DFT results

Compound; Space group; Theory; Elastic constant C44 [GPa]; Poisson's ratio (Hill average); Longitudinal speed of sound in a polycrystal [km/s]; Transverse speed of sound in a polycrystal [km/s]; Elastic Debye temperature [K]
NiZr2Si3; P6_3/mmc; SevenNet-0 (machine-learned potential); 61.93; 0.324; 6.540; 3.338; 454.6